Ga2SiF6 (Fm-3m) by HSE06+D3 => computed direct band gap 5.46 eV, ρ 3.54 g cm⁻³, formation energy with respect to competing phases 66 meV/atom
NaSbSe2 (Fd-3m) by r2SCAN => ε∞ 10.65, lowest optical phonon frequency at Γ -23 cm-1, wavenumber of the highest vibrational mode at the Brillouin zone center with TO–LO splitting 200 cm-1
TaPtTe5 (Cmcm) by r2SCAN+rVV10 => V/N 28.2 Å³ per atom
CsAs2F7 (C2) by r2SCAN => V/N 19.8 Å³ per atom
MnFe7 (R-3m) by r2SCAN, from the Fermi surface => mean free-carrier plasma frequency ωpl 5.16 eV
potassium arsenite (KAsO2) (Pbcm) by r2SCAN => electron band mass 2.33 m₀
Sc2PCl2 (P-3m1) by r2SCAN => ρ(300 K) for 8 nm × 8 nm wire from r2SCAN 30.8 μΩ·cm
Cu2CaSi2 (I4/mmm) by PBEsol => electrical resistivity at 300 K 8.4 μΩ·cm
PbAuRa2 (Fm-3m) by PBEsol => V/N 36.5 Å³ per atom
PaLiN2 (I41/amd) by r2SCAN => static dielectric constant ε0 26.1
Sc2SiCl2 (P-3m1) by r2SCAN+rVV10 => ρ 2.84 g cm⁻³, formation energy with respect to competing phases 30 meV/atom, cohesive energy (E_coh) 4.89 eV per atom, electronic DOS g(EF) 0.25 per eV per atom
Sr3AsP (R-3) by optB88-vdW => ρ 3.44 g cm⁻³
SrPoF6 (R-3) by PBEsol => computed direct band gap 4.35 eV
Ga2S3 (Pmmn) by r2SCAN+rVV10 => total magnetic moment per atom 0.00 μB per atom
Ra2Ba4O (C222) by PBEsol => V/N 55.0 Å³ per atom
KLiF2 (Pbca) by r2SCAN+rVV10 => V/N 13.5 Å³ per atom